First-principles data

r2SCAN gives NiAu₄Ag (space group P4/mmm) (+4.5% shear, axes [100] and [001]) an electronic density of states near the Fermi level (within about 0.2 eV) of 0.448 states/eV per atom, an energy difference ΔE with respect to the unstrained lattice of 4.670 meV atom⁻¹ and a σ_shear of 2.123 GPa.

rev-vdW-DF2 predicts that Sc₂Pd₂HgAu (space group Amm2) has an electronic density of states near the Fermi level (within about 0.2 eV) of 0.456 states/eV per atom.

PBEsol+D3(BJ) predicts that LaCuTe (space group P4/nmm) has an electronic density of states near the Fermi level (within about 0.2 eV) of 0.177 states/eV per atom.

OFR2 predicts that FeNi₃ (space group I4/mmm) (at the lattice parameters of FePd₃) has an electronic density of states near the Fermi level (within about 0.2 eV) of 1.167 states/eV per atom, a mean Fermi velocity ⟨vF⟩ of 2.278 10⁵ m/s, a spin polarization P close to the Fermi level of -68.72 % and a largest local spin magnetic moment μ_spin of 3.205 μ_B. When unstrained FeNi3 (Cu3Au type, Pm-3m) is measured, the ordered moment is 2.99 μB (for Fe, ordered state).

r²SCAN+rVV10 predicts that MgCaNi₂P₂ (space group P3̄m1) has an electronic density of states near the Fermi level (within about 0.2 eV) of 0.416 states/eV per atom.

vdW-DF-cx predicts that Hf₂ZrCN (space group R3m) has an electronic density of states near the Fermi level (within about 0.2 eV) of 0.668 states/eV per atom.

HISS gives 1T-palladium diselenide (+2.25% shear, axes [0001] and [11̄00]) an electronic density of states near the Fermi level (within about 0.2 eV) of 0.258 states/eV per atom, a mean Fermi velocity ⟨vF⟩ of 4.530 10⁵ m/s, an energy difference ΔE with respect to the unstrained lattice of 0.719 meV atom⁻¹ and a σ_shear of 0.489 GPa.

HSE12s+SOC predicts that CaLuSe₂ (space group R3̄m) has an electronic density of states near the Fermi level (within about 0.2 eV) of 0.307 states/eV per atom and a mean Fermi velocity ⟨vF⟩ of 7.346 10⁵ m/s.

r2SCAN gives niobium monoxide (space group Pm3̄m) (under uniaxial strain of -0.5% in the [111] direction) an electronic density of states near the Fermi level (within about 0.2 eV) of 0.333 states/eV per atom, an energy difference ΔE with respect to the unstrained lattice of 0.309 meV atom⁻¹ and an axial stress under uniaxial loading (tensile positive) of -1.580 GPa.

HSE06 gives VNb2C2 (space group R-3m) an electronic density of states near the Fermi level (within about 0.2 eV) of 0.307 states/eV per atom.

rev-vdW-DF2 gives ordered Sn₀.₂₅Si₀.₂₅Ge₀.₅ (space group R3m) (+3% biaxial (0001) strain at constant perpendicular cell length) an electronic density of states near the Fermi level (within about 0.2 eV) of 0.078 states/eV per atom, an energy difference ΔE with respect to the unstrained lattice of 18.94 meV atom⁻¹ and an average in-plane normal stress (+ tensile, − compressive) of 3.681 GPa.

LDA predicts that TiSeTe (space group P6₃mc) has an electronic density of states near the Fermi level (within about 0.2 eV) of 0.456 states/eV per atom.

r²SCAN+rVV10+SOC gives ordered PbGe₀.₅Sn₀.₅ (space group Pmm2) an electronic density of states near the Fermi level (within about 0.2 eV) of 0.161 states/eV per atom.

BEEF-vdW predicts that Ta₂W₃Ru₄ (space group P3̄m1) (remark: doubtful) has an electronic density of states near the Fermi level (within about 0.2 eV) of 1.224 states/eV per atom.

PBEsol gives Y₂ZrP₃ (space group I4/mmm) (+1% biaxial strain parallel to (001)) an electronic density of states near the Fermi level (within about 0.2 eV) of 0.263 states/eV per atom, an energy difference ΔE with respect to the unstrained lattice of 3.506 meV atom⁻¹ and an average in-plane normal stress (+ tensile, − compressive) of 2.722 GPa.

LDA predicts that Zn₂NI (space group P6₃/mmc) (under 0.5 GPa) has an electronic density of states near the Fermi level (within about 0.2 eV) of 0.159 states/eV per atom.